Relaxed structures from a DFT study of these cases:
- MoO2Cl2 adsorbed on a full inhibitor layer of aniline (bound by aniline + OH* → C6H6N* + H2O; 3.3 per nm²) on hydroxylated hexagonal La2O3(0001), with 10.0 OH per nm²
- the reaction [C6H6N]* + MoO2Cl2 → Cl* + [C6H6N]MoO2Cl at a full inhibitor layer of aniline (bound by aniline + OH* → C6H6N* + H2O; 3.3 per nm²) on hydroxylated hexagonal La2O3(0001), with 10.0 OH per nm²
- the reaction MoO2Cl2 → MoO2Cl* + Cl* at a full inhibitor layer of aniline (bound by aniline + OH* → C6H6N* + H2O; 3.3 per nm²) on hydroxylated hexagonal La2O3(0001), with 10.0 OH per nm²
- MoO2Cl2 adsorbed on a full inhibitor layer of aniline (bound by aniline + OH* → C6H6N* + H2O; 3.3 per nm²), less one molecule per cell, on hydroxylated hexagonal La2O3(0001), with 10.0 OH per nm²
- the reaction [C6H6N]* + MoO2Cl2 → Cl* + [C6H6N]MoO2Cl at a full inhibitor layer of aniline (bound by aniline + OH* → C6H6N* + H2O; 3.3 per nm²), less one molecule per cell, on hydroxylated hexagonal La2O3(0001), with 10.0 OH per nm²
- the reaction MoO2Cl2 → MoO2Cl* + Cl* at a full inhibitor layer of aniline (bound by aniline + OH* → C6H6N* + H2O; 3.3 per nm²), less one molecule per cell, on hydroxylated hexagonal La2O3(0001), with 10.0 OH per nm²

They can include metastable forms and reference structures, such as a clean host or a free molecule. Learned potentials proposed many of the starting structures, and made any amorphous part.

A slab (C24H32La36N4O56), relaxed in r2SCAN+rVV10 with the first 45 atoms held:
152
Lattice="11.7859 0 0 -5.893 10.2069 0 0 0 30" pbc="T T F"
O 1.963 1.134 6
O 5.891 1.134 6
O 9.82 1.134 6
O -0.001 4.536 6
O 3.927 4.536 6
O 7.856 4.536 6
O -1.966 7.938 6
O 1.963 7.938 6
O 5.891 7.938 6
La -0.001 2.267 6.603
La 3.928 2.267 6.603
La 7.856 2.267 6.603
La -1.965 5.67 6.603
La 1.963 5.67 6.603
La 5.892 5.67 6.603
La -3.93 9.072 6.603
La -0.001 9.072 6.603
La 3.928 9.072 6.603
O 3.926 0 8.106
O 7.855 0 8.106
O 11.784 0 8.106
O 1.962 3.402 8.106
O 5.891 3.402 8.106
O 9.82 3.402 8.106
O -0.002 6.805 8.106
O 3.926 6.805 8.106
O 7.855 6.805 8.106
La 1.96 1.131 9.585
La 5.888 1.131 9.585
La 9.817 1.131 9.585
La -0.005 4.533 9.585
La 3.924 4.533 9.585
La 7.853 4.533 9.585
La -1.969 7.936 9.585
La 1.96 7.936 9.585
La 5.888 7.936 9.585
O -0.004 2.265 10.241
O 3.924 2.265 10.241
O 7.853 2.265 10.241
O -1.968 5.668 10.241
O 1.96 5.668 10.241
O 5.889 5.668 10.241
O -3.933 9.07 10.241
O -0.004 9.07 10.241
O 3.924 9.07 10.241
O 5.9 1.062 12.026
O 9.876 1.143 12.017
O 1.893 1.172 12.039
O 5.895 7.907 11.951
O 3.987 4.58 12.066
O 7.811 4.565 12.107
O -1.942 7.917 12.115
O 1.883 7.892 12.121
O 0.012 4.572 12.328
La 3.909 2.242 12.691
La 7.892 2.223 12.67
La -2.049 5.663 12.74
La 5.891 5.762 12.723
La -0.023 9.089 12.672
La 3.957 9.064 12.725
La -0.019 2.229 12.781
La 2.075 5.658 12.776
La -3.999 9.099 12.76
O 5.945 2.854 14.159
O 9.466 3.215 14.237
O 5.748 9.76 14.193
O 3.654 0.274 14.339
O 3.961 7.146 14.298
O -4.02 7.235 14.316
O 8.153 0.12 14.412
O 2.57 3.327 14.383
H 5.871 3.703 14.665
O -1.735 5.847 15.14
O -0.061 8.694 15.063
O 5.887 5.237 15.232
O 1.612 5.927 15.178
O 0.145 2.184 15.28
La 5.895 0.836 15.73
La 9.84 1.28 15.72
La 5.87 7.802 15.712
La 8.11 4.61 15.772
La 2.253 1.36 15.895
La -0.026 4.449 15.858
La 3.707 4.777 15.879
La 2.064 8.077 15.883
La -2.041 7.994 15.975
O 7.649 2.303 16.514
O 4.364 2.586 16.703
O -4.233 9.268 16.663
O 4.161 9.346 16.837
O -1.82 3.515 17.213
O -1.776 10.138 17.243
O 3.426 6.625 17.367
H 7.84 2.249 17.463
H 0.102 1.542 17.558
H 4.266 2.342 17.631
H 0.697 6.312 17.64
N 7.656 6.385 17.551
N -0.116 6.933 17.644
H -4.061 9.401 17.603
N 1.682 3.67 17.718
H 6.308 4.044 17.786
H 3.985 9.253 17.784
N 0.999 9.869 17.827
H -1.107 10.161 17.945
H -3.604 7.139 17.991
H 0.707 8.898 18.007
H -1.827 3.591 18.175
H 2.211 4.433 18.151
H 3.788 6.698 18.258
C 0.678 1.588 18.476
C 6.021 4.828 18.48
C 6.67 6.085 18.466
C 1.493 2.721 18.702
C 7.603 0.12 18.922
H 6.708 2.079 18.905
C -0.754 6.709 18.857
H -1.828 8.592 18.874
H 5.755 9.964 19.201
C 7.488 1.464 19.346
H 0.18 4.815 19.283
C 0.524 0.586 19.425
H 4.626 3.529 19.443
C 5.055 4.525 19.428
C 6.244 7.021 19.438
C -1.686 7.638 19.372
H 6.733 7.989 19.468
H 2.629 8.446 19.461
C -0.543 5.544 19.63
C 2.577 9.51 19.687
C 2.083 2.801 19.986
H 2.646 3.691 20.237
C 8.256 1.987 20.378
C 4.657 5.459 20.38
C 5.268 6.712 20.371
C -2.375 7.394 20.556
C 1.164 0.663 20.652
H 8.13 3.03 20.654
C 3.318 10.033 20.738
C -1.24 5.308 20.803
C 1.93 1.797 20.926
H -3.062 8.148 20.925
C 9.145 1.176 21.073
H 3.913 5.218 21.128
H 4.991 7.449 21.116
C -2.177 6.225 21.278
H 3.967 9.377 21.308
H -1.042 4.394 21.354
H -4.853 10.092 21.396
H 9.75 1.574 21.877
H 2.408 1.905 21.893
H -2.718 6.041 22.198

A slab (C24Cl2H32La36MoN4O58), relaxed in r2SCAN+rVV10 with the first 45 atoms held:
157
Lattice="11.7859 0 0 -5.893 10.2069 0 0 0 32.5" pbc="T T F"
O 1.963 1.134 6
O 5.891 1.134 6
O 9.82 1.134 6
O -0.001 4.536 6
O 3.927 4.536 6
O 7.856 4.536 6
O -1.966 7.938 6
O 1.963 7.938 6
O 5.891 7.938 6
La -0.001 2.267 6.603
La 3.928 2.267 6.603
La 7.856 2.267 6.603
La -1.965 5.67 6.603
La 1.963 5.67 6.603
La 5.892 5.67 6.603
La -3.93 9.072 6.603
La -0.001 9.072 6.603
La 3.928 9.072 6.603
O 3.926 0 8.106
O 7.855 0 8.106
O 11.784 0 8.106
O 1.962 3.402 8.106
O 5.891 3.402 8.106
O 9.82 3.402 8.106
O -0.002 6.805 8.106
O 3.926 6.805 8.106
O 7.855 6.805 8.106
La 1.96 1.131 9.585
La 5.888 1.131 9.585
La 9.817 1.131 9.585
La -0.005 4.533 9.585
La 3.924 4.533 9.585
La 7.853 4.533 9.585
La -1.969 7.936 9.585
La 1.96 7.936 9.585
La 5.888 7.936 9.585
O -0.004 2.265 10.241
O 3.924 2.265 10.241
O 7.853 2.265 10.241
O -1.968 5.668 10.241
O 1.96 5.668 10.241
O 5.889 5.668 10.241
O -3.933 9.07 10.241
O -0.004 9.07 10.241
O 3.924 9.07 10.241
O 5.878 1.015 12.007
O 1.897 1.147 12.036
O 9.87 1.19 12.045
O 7.773 4.556 12.047
O 5.899 7.94 11.958
O 3.952 4.584 12.091
O -1.873 7.881 12.11
O 1.92 7.924 12.145
O 0.013 4.577 12.261
La 3.899 2.227 12.659
La 7.827 2.227 12.68
La 5.889 5.767 12.702
La -3.917 9.041 12.709
La -0.005 9.076 12.741
La 3.987 9.123 12.703
La -0.001 2.265 12.761
La -2.07 5.628 12.764
La 2.046 5.66 12.798
O 5.779 2.727 14.185
O -5.634 9.895 14.185
O 3.744 0.186 14.334
O 2.426 3.242 14.305
O 9.187 3.327 14.271
O -4 7.041 14.26
O 4 7.319 14.25
O 8.136 0.165 14.424
H 5.878 3.613 14.629
O 5.846 5.137 15.118
O -1.579 5.894 15.117
O -0.103 2.338 15.278
O 1.735 5.915 15.254
O 0.067 8.649 15.296
La 1.877 1.154 15.531
La 5.93 7.781 15.651
La 5.746 0.811 15.81
La 9.595 1.475 15.822
La 8.069 4.797 15.785
La 3.708 4.536 15.877
La 2.311 8.057 15.895
La 0.009 4.56 16.123
La -1.896 7.909 16.202
O 7.281 2.593 16.493
O 3.931 2.219 16.717
O 4.468 9.498 16.699
O -3.998 9.238 16.762
O 4.101 6.637 16.995
O -1.977 3.514 17.207
H 7.485 2.45 17.426
H 0.201 2.05 17.547
N 7.302 6.585 17.583
H 4.261 9.4 17.637
H 3.8 2.199 17.675
H -4.139 9.52 17.677
O -1.212 9.761 17.679
H -4.186 7.527 17.821
N 1.898 4.088 17.852
Cl 7.745 0.199 17.976
H 6.456 4.076 18.002
N -0.7 6.407 17.977
H 4.098 6.722 17.956
H 0.234 6.819 18.047
H -2.026 3.691 18.161
H -1.911 10.189 18.184
C 0.914 1.925 18.358
H 2.331 4.851 18.376
O 2.231 7.574 18.626
C 1.786 2.994 18.676
C 6.557 6.138 18.657
C 6.187 4.785 18.778
H 0.087 0.032 18.899
H -3.013 5.505 18.857
C 0.825 0.787 19.154
C -0.916 5.745 19.188
H -0.25 9.303 19.306
C -2.2 5.279 19.53
H 6.395 8.057 19.629
C 6.139 7.002 19.692
C 2.531 2.839 19.87
C 5.526 4.314 19.902
H 1.114 5.8 19.906
H -2.234 8.132 19.923
H 5.322 3.252 19.981
C 0.103 5.489 20.125
Mo 2.035 8.522 20.075
H 3.149 3.668 20.189
N 0.206 9.09 20.215
C 1.617 0.633 20.281
C 2.464 1.687 20.634
Cl 3.702 10.029 20.623
C -2.451 4.607 20.719
C 5.437 6.533 20.794
H 8.321 4.284 20.934
C 5.139 5.179 20.922
H -4.345 9.957 20.901
C -1.96 8.303 20.958
C -0.153 4.836 21.321
C -0.691 8.812 21.252
O 2.147 7.507 21.407
H 3.065 1.61 21.534
C -1.43 4.38 21.634
H 5.13 7.232 21.564
H 4.617 4.812 21.797
H -3.776 7.506 21.752
H 0.666 4.678 22.014
C -2.816 7.949 21.989
H -1.623 3.867 22.567
C -0.31 9.001 22.584
H 0.666 9.415 22.806
C -2.434 8.13 23.314
C -1.182 8.661 23.606
H -3.107 7.851 24.115
H -0.881 8.808 24.636

A slab (C18ClH26La36N3O56), relaxed in r2SCAN+rVV10 with the first 45 atoms held:
140
Lattice="11.7859 0 0 -5.893 10.2069 0 0 0 32.5" pbc="T T F"
O 1.963 1.134 6
O 5.891 1.134 6
O 9.82 1.134 6
O -0.001 4.536 6
O 3.927 4.536 6
O 7.856 4.536 6
O -1.966 7.938 6
O 1.963 7.938 6
O 5.891 7.938 6
La -0.001 2.267 6.603
La 3.928 2.267 6.603
La 7.856 2.267 6.603
La -1.965 5.67 6.603
La 1.963 5.67 6.603
La 5.892 5.67 6.603
La -3.93 9.072 6.603
La -0.001 9.072 6.603
La 3.928 9.072 6.603
O 3.926 0 8.106
O 7.855 0 8.106
O 11.784 0 8.106
O 1.962 3.402 8.106
O 5.891 3.402 8.106
O 9.82 3.402 8.106
O -0.002 6.805 8.106
O 3.926 6.805 8.106
O 7.855 6.805 8.106
La 1.96 1.131 9.585
La 5.888 1.131 9.585
La 9.817 1.131 9.585
La -0.005 4.533 9.585
La 3.924 4.533 9.585
La 7.853 4.533 9.585
La -1.969 7.936 9.585
La 1.96 7.936 9.585
La 5.888 7.936 9.585
O -0.004 2.265 10.241
O 3.924 2.265 10.241
O 7.853 2.265 10.241
O -1.968 5.668 10.241
O 1.96 5.668 10.241
O 5.889 5.668 10.241
O -3.933 9.07 10.241
O -0.004 9.07 10.241
O 3.924 9.07 10.241
O 5.889 1.034 12.01
O 1.903 1.16 12.006
O 9.879 1.191 12.029
O 5.892 7.934 11.973
O 3.965 4.59 12.092
O 7.79 4.578 12.074
O 1.931 7.897 12.148
O -0.011 4.567 12.218
O -1.913 7.865 12.157
La 3.903 2.225 12.649
La 7.853 2.226 12.667
La 5.886 5.773 12.723
La -3.971 9.091 12.736
La -0.001 9.066 12.667
La 4 9.136 12.725
La 0.015 2.238 12.813
La -2.051 5.601 12.788
La 2.016 5.624 12.761
O 5.833 2.801 14.142
O -5.785 10.1 14.1
O 3.659 0.152 14.345
O 2.466 3.204 14.256
O 9.215 3.275 14.283
O -4.037 7.148 14.337
O 3.995 7.25 14.3
O 8.174 0.137 14.389
H 5.861 3.649 14.652
O 0.034 8.67 15.066
O 5.839 5.186 15.217
O -1.696 5.824 15.248
O 1.634 5.851 15.199
O -0.005 2.494 15.473
La 5.797 0.814 15.703
La 1.945 1.264 15.669
La 9.709 1.44 15.784
La 3.636 4.615 15.802
La 8.05 4.692 15.843
La 5.884 7.702 15.802
La 2.197 8.045 15.756
La -2.04 8.032 15.882
La -0.04 4.707 16.433
O 7.433 2.4 16.471
O 4.1 2.386 16.592
O -4.17 9.218 16.666
O 4.375 9.436 16.676
O 3.859 6.653 17.18
O 9.774 3.472 17.339
O -1.56 9.963 17.344
H 7.487 2.324 17.432
H 4.002 2.109 17.515
H 5.939 4.339 17.588
H 4.05 9.343 17.58
H -3.901 9.452 17.565
N 7.416 6.555 17.689
N -0.229 7.154 17.689
H 0.22 8.071 17.689
H 0.253 1.989 17.905
N 1.994 4.003 17.885
Cl 1.674 10.024 17.986
H 3.9 6.695 18.141
H -3.9 7.366 18.083
H -1.207 9.842 18.231
H 9.511 3.404 18.263
H 2.481 4.767 18.358
C 6.509 4.458 18.506
C 1.112 1.842 18.558
C 2.048 2.896 18.694
C 7.26 5.636 18.708
H -1.642 5.301 18.862
C 0.097 6.545 18.888
H 5.916 2.535 19.249
H -5.473 10.134 19.222
C 1.185 0.69 19.34
C -0.695 5.479 19.356
H 1.839 7.727 19.373
C 6.476 3.442 19.458
C 3.05 2.712 19.679
C 1.238 6.871 19.662
H 3.763 3.514 19.842
C 7.874 5.779 19.975
H -3.341 6.681 20.176
C 2.201 0.522 20.27
C 3.125 1.557 20.436
C -0.335 4.727 20.469
C 7.13 3.585 20.672
H -0.974 3.909 20.787
C 1.58 6.126 20.777
C 7.805 4.782 20.928
H -3.635 9.832 20.875
H 3.914 1.461 21.174
C 0.815 5.03 21.182
H 2.462 6.403 21.347
H 7.103 2.795 21.411
H 8.305 4.927 21.879
H 1.104 4.442 22.043

A slab (C18Cl2H27La36MoN3O59), relaxed in r2SCAN+rVV10 with the first 45 atoms held:
146
Lattice="11.7859 0 0 -5.893 10.2069 0 0 0 30" pbc="T T F"
O 1.963 1.134 6
O 5.891 1.134 6
O 9.82 1.134 6
O -0.001 4.536 6
O 3.927 4.536 6
O 7.856 4.536 6
O -1.966 7.938 6
O 1.963 7.938 6
O 5.891 7.938 6
La -0.001 2.267 6.603
La 3.928 2.267 6.603
La 7.856 2.267 6.603
La -1.965 5.67 6.603
La 1.963 5.67 6.603
La 5.892 5.67 6.603
La -3.93 9.072 6.603
La -0.001 9.072 6.603
La 3.928 9.072 6.603
O 3.926 0 8.106
O 7.855 0 8.106
O 11.784 0 8.106
O 1.962 3.402 8.106
O 5.891 3.402 8.106
O 9.82 3.402 8.106
O -0.002 6.805 8.106
O 3.926 6.805 8.106
O 7.855 6.805 8.106
La 1.96 1.131 9.585
La 5.888 1.131 9.585
La 9.817 1.131 9.585
La -0.005 4.533 9.585
La 3.924 4.533 9.585
La 7.853 4.533 9.585
La -1.969 7.936 9.585
La 1.96 7.936 9.585
La 5.888 7.936 9.585
O -0.004 2.265 10.241
O 3.924 2.265 10.241
O 7.853 2.265 10.241
O -1.968 5.668 10.241
O 1.96 5.668 10.241
O 5.889 5.668 10.241
O -3.933 9.07 10.241
O -0.004 9.07 10.241
O 3.924 9.07 10.241
O 5.889 1.027 12.016
O 1.882 1.179 12.043
O 9.894 1.169 12.022
O 5.88 7.939 11.974
O 3.988 4.584 12.08
O 7.815 4.582 12.091
O 1.904 7.884 12.111
O -0.006 4.556 12.209
O -1.929 7.889 12.184
La 3.921 2.222 12.66
La 7.874 2.212 12.659
La 5.907 5.769 12.706
La -3.997 9.115 12.716
La 0.008 9.063 12.684
La 3.937 9.106 12.73
La -0.01 2.262 12.816
La -2.031 5.603 12.809
La 2.032 5.632 12.76
O 5.923 2.809 14.156
O 5.767 9.946 14.197
O 3.682 0.21 14.348
O 2.639 3.238 14.343
O 9.307 3.212 14.253
O 3.956 7.181 14.313
O -4.042 7.252 14.298
O 8.089 0.192 14.357
H 5.902 3.681 14.633
O 1.603 5.822 15.122
O 0.014 8.647 15.131
O 5.916 5.197 15.19
O -1.721 5.781 15.262
O 0.126 2.481 15.4
La 5.864 0.82 15.631
La 9.865 1.369 15.696
La 5.841 7.831 15.68
La 2.13 1.415 15.848
La 3.734 4.727 15.774
La -2.176 8.055 15.781
La 8.104 4.54 15.883
La 2.094 7.937 15.959
La 0.024 4.673 16.494
O 4.369 2.552 16.647
O -4.233 9.282 16.631
O 7.593 2.14 16.654
O 4.077 9.409 16.742
O 4.12 6.699 17.17
O -1.882 3.381 17.303
O -1.533 10.021 17.269
H 7.641 2.148 17.622
H 4.316 2.317 17.582
H -4.163 9.273 17.595
N 8.084 6.32 17.66
O -0.804 7.152 17.685
H 4.002 9.315 17.699
H 5.838 4.904 17.783
O 1.527 6.275 17.849
N 1.828 3.334 17.861
H -2.8 6.667 17.991
H 0.114 9.421 18.023
H -0.054 1.506 18.108
H 4.412 6.673 18.089
H -1.912 10.138 18.148
H 2.478 4.023 18.241
H 9.75 3.384 18.256
H 2.351 6.179 18.336
N 1.02 9.059 18.366
C 0.844 1.283 18.679
C 1.876 2.248 18.701
C 6.144 5.325 18.738
C 7.345 6.063 18.8
H 5.718 1.095 19.12
C 1.595 10.084 19.14
Mo 0.121 7.286 19.187
C 0.923 0.118 19.438
C 6.758 1.044 19.426
H 6.001 9.606 19.401
H 3.467 9.089 19.501
C 2.967 1.977 19.571
C 2.915 10.018 19.609
H 3.761 2.714 19.662
H 4.38 4.648 19.76
Cl -0.48 5.05 19.846
C 5.331 5.163 19.855
C 7.34 2.123 20.083
C 7.74 6.505 20.083
H -3.094 7.018 20.184
O -0.892 8.13 20.247
C 3.033 0.818 20.324
C 9.383 0.887 20.275
H 6.756 3.015 20.276
C -3.875 10.068 20.251
C 8.667 2.059 20.496
H 10.402 0.809 20.633
Cl 2.031 7.124 20.619
H -3.819 9.16 20.833
H 3.886 0.647 20.971
H 9.126 2.898 21.004
C 5.71 5.66 21.095
C 6.942 6.306 21.196
H 5.066 5.544 21.956
H 7.28 6.671 22.16

A slab (C18Cl2H27La36MoN3O59), relaxed in r2SCAN+rVV10 with the first 45 atoms held:
146
Lattice="11.7859 0 0 -5.893 10.2069 0 0 0 30" pbc="T T F"
O 1.963 1.134 6
O 5.891 1.134 6
O 9.82 1.134 6
O -0.001 4.536 6
O 3.927 4.536 6
O 7.856 4.536 6
O -1.966 7.938 6
O 1.963 7.938 6
O 5.891 7.938 6
La -0.001 2.267 6.603
La 3.928 2.267 6.603
La 7.856 2.267 6.603
La -1.965 5.67 6.603
La 1.963 5.67 6.603
La 5.892 5.67 6.603
La -3.93 9.072 6.603
La -0.001 9.072 6.603
La 3.928 9.072 6.603
O 3.926 0 8.106
O 7.855 0 8.106
O 11.784 0 8.106
O 1.962 3.402 8.106
O 5.891 3.402 8.106
O 9.82 3.402 8.106
O -0.002 6.805 8.106
O 3.926 6.805 8.106
O 7.855 6.805 8.106
La 1.96 1.131 9.585
La 5.888 1.131 9.585
La 9.817 1.131 9.585
La -0.005 4.533 9.585
La 3.924 4.533 9.585
La 7.853 4.533 9.585
La -1.969 7.936 9.585
La 1.96 7.936 9.585
La 5.888 7.936 9.585
O -0.004 2.265 10.241
O 3.924 2.265 10.241
O 7.853 2.265 10.241
O -1.968 5.668 10.241
O 1.96 5.668 10.241
O 5.889 5.668 10.241
O -3.933 9.07 10.241
O -0.004 9.07 10.241
O 3.924 9.07 10.241
O 5.904 1.022 12.023
O 1.9 1.179 12.005
O 9.877 1.173 12.005
O 5.874 7.943 11.961
O 4 4.584 12.105
O 7.822 4.587 12.105
O 1.903 7.885 12.124
O -0.02 4.558 12.214
O -1.938 7.88 12.213
La 3.921 2.212 12.647
La 7.892 2.217 12.66
La 2.017 5.623 12.72
La 5.91 5.793 12.721
La -4.032 9.136 12.73
La 0.002 9.056 12.681
La 3.96 9.118 12.747
La 0.006 2.223 12.839
La -2.024 5.597 12.811
O 5.764 10.116 14.074
O 5.933 2.813 14.151
O 3.652 0.206 14.344
O 2.558 3.192 14.279
O 9.365 3.2 14.262
O 4.016 7.178 14.34
O -4.122 7.32 14.336
O 8.108 0.153 14.381
H 5.91 3.677 14.64
O 1.586 5.838 15.059
O -0.031 8.662 15.144
O 5.935 5.193 15.207
O -1.787 5.844 15.32
O 0.145 2.459 15.501
La 5.881 0.831 15.631
La 9.908 1.334 15.719
La 3.699 4.71 15.659
La 5.846 7.665 15.849
La -2.226 8.135 15.754
La 2.177 1.424 15.876
La 8.091 4.499 15.898
La 2.089 7.972 15.891
La -0.018 4.672 16.406
O 7.631 2.098 16.642
O 4.446 2.623 16.582
O -4.341 9.319 16.664
O 4.102 9.342 16.762
O 4.19 0.01 17.201
O 3.86 6.557 17.206
O -1.895 3.398 17.318
H 4.339 2.379 17.512
H 7.68 2.11 17.611
N 7.766 6.303 17.605
H -4.234 9.34 17.625
O 1.06 6.54 17.68
H 4.005 9.324 17.723
N 2.006 3.696 17.779
H -3.096 6.688 17.809
O -1.298 7.601 18.013
H 2.657 4.41 18.114
H 1.868 6.264 18.131
H 0.007 9.644 18.071
H -1.979 10.137 18.122
H 0.214 1.773 18.154
H 4.028 6.626 18.155
H 9.743 3.399 18.273
H 5.642 4.858 18.308
N 0.895 9.235 18.387
C 1.135 1.634 18.717
C 2.116 2.653 18.668
C 7.086 6.375 18.816
C 7.445 0.015 19.145
H 5.774 1.365 19.119
C 5.949 5.58 19.064
Mo -0.077 7.508 19.267
C 6.811 1.24 19.417
C 1.291 0.521 19.54
C 3.232 2.494 19.528
H 3.989 3.273 19.544
H 3.352 9.098 19.501
H -5.374 9.964 19.559
C 2.872 10.067 19.595
H -3.367 7.802 19.719
Cl -0.692 5.248 19.811
C 7.508 7.227 19.858
C 7.479 2.285 20.047
C 9.426 0.902 20.236
H 6.964 3.224 20.227
C 5.241 5.689 20.256
C 2.409 0.378 20.352
C 3.367 1.393 20.354
C 8.803 2.129 20.447
H 4.353 5.09 20.42
Cl 2.043 7.04 20.374
H 10.44 0.752 20.587
O -0.742 8.346 20.573
H 9.329 2.938 20.939
H 4.232 1.309 21.003
H -3.361 9.723 20.991
C 6.807 7.313 21.05
C 5.654 6.562 21.255
H 7.168 7.967 21.836
H 5.092 6.643 22.176

A slab (C18H27La36N3O57), relaxed in r2SCAN+rVV10 with the first 45 atoms held:
141
Lattice="11.7859 0 0 -5.893 10.2069 0 0 0 30" pbc="T T F"
O 1.963 1.134 6
O 5.891 1.134 6
O 9.82 1.134 6
O -0.001 4.536 6
O 3.927 4.536 6
O 7.856 4.536 6
O -1.966 7.938 6
O 1.963 7.938 6
O 5.891 7.938 6
La -0.001 2.267 6.603
La 3.928 2.267 6.603
La 7.856 2.267 6.603
La -1.965 5.67 6.603
La 1.963 5.67 6.603
La 5.892 5.67 6.603
La -3.93 9.072 6.603
La -0.001 9.072 6.603
La 3.928 9.072 6.603
O 3.926 0 8.106
O 7.855 0 8.106
O 11.784 0 8.106
O 1.962 3.402 8.106
O 5.891 3.402 8.106
O 9.82 3.402 8.106
O -0.002 6.805 8.106
O 3.926 6.805 8.106
O 7.855 6.805 8.106
La 1.96 1.131 9.585
La 5.888 1.131 9.585
La 9.817 1.131 9.585
La -0.005 4.533 9.585
La 3.924 4.533 9.585
La 7.853 4.533 9.585
La -1.969 7.936 9.585
La 1.96 7.936 9.585
La 5.888 7.936 9.585
O -0.004 2.265 10.241
O 3.924 2.265 10.241
O 7.853 2.265 10.241
O -1.968 5.668 10.241
O 1.96 5.668 10.241
O 5.889 5.668 10.241
O -3.933 9.07 10.241
O -0.004 9.07 10.241
O 3.924 9.07 10.241
O 5.895 1.055 12.008
O 1.909 1.169 12.015
O 9.869 1.182 12.028
O 5.882 7.923 11.96
O 3.978 4.576 12.102
O 7.793 4.56 12.094
O 1.913 7.906 12.122
O -1.92 7.885 12.151
O 0.001 4.551 12.269
La 3.912 2.221 12.665
La 7.868 2.217 12.689
La -2.046 5.618 12.74
La 2.034 5.655 12.733
La 5.893 5.777 12.717
La -4 9.102 12.736
La -0.006 9.088 12.667
La 3.982 9.118 12.748
La 0.01 2.193 12.833
O 5.889 10.03 14.044
O 5.865 2.779 14.193
O 2.502 3.212 14.326
O 9.293 3.244 14.332
O -4.052 7.198 14.323
O 4.013 7.185 14.292
O 3.64 0.17 14.353
O 8.154 0.193 14.446
H 5.899 3.636 14.684
O 0.009 8.72 15.041
O -1.712 5.863 15.13
O 1.666 5.894 15.13
O 5.906 5.19 15.23
O 0.063 2.345 15.495
La 3.689 4.697 15.744
La 5.878 0.83 15.802
La 2.119 1.303 15.787
La 9.763 1.405 15.821
La 8.102 4.686 15.835
La 5.856 7.711 15.766
La -2.058 8.048 15.81
La 2.08 8.033 15.905
La -0.011 4.641 16.147
O 7.548 2.375 16.597
O -4.31 9.283 16.639
O 4.218 2.52 16.694
O 4.187 9.339 16.671
O 3.879 6.577 17.241
O -0.137 6.959 17.287
O -1.769 9.979 17.292
O -1.88 3.625 17.368
H -3.969 9.418 17.531
H 4.123 2.388 17.649
H 7.489 2.449 17.556
N 7.615 6.642 17.648
H 4.165 9.325 17.637
N 1.133 9.818 17.8
N 1.857 4.147 17.895
H 5.961 4.595 17.869
H 0.449 9.062 17.892
H -3.657 7.45 17.992
H 0.374 1.963 18.099
H 2.408 4.949 18.205
H -0.194 6.888 18.245
H 3.92 6.867 18.158
H -1.592 10.175 18.217
H -2.117 3.702 18.299
H 8.763 1.464 18.648
C 6.748 4.605 18.619
C 1.285 1.933 18.695
C 2.103 3.093 18.727
C 7.639 5.699 18.652
C 2.073 9.662 18.784
C 8.88 0.489 19.108
H 1.558 7.627 19.305
H -4.995 10.171 19.432
C 1.571 0.816 19.472
H 6.146 2.733 19.475
C 6.839 3.567 19.544
C 2.247 8.446 19.498
C 3.202 3.05 19.627
H 3.841 3.927 19.706
C -3.206 5.718 19.711
H -2.517 6.556 19.775
C 9.898 0.309 20.033
H 10.562 1.139 20.249
C 2.675 0.788 20.317
C 3.476 1.929 20.394
C 3.276 8.271 20.413
C 7.795 3.589 20.55
C 8.651 4.691 20.633
C 4.179 9.296 20.685
H 3.369 7.32 20.928
H -3.004 10.125 20.925
H 4.327 1.946 21.067
H 7.872 2.773 21.257
H -2.393 4.737 21.424
H 4.977 9.159 21.403
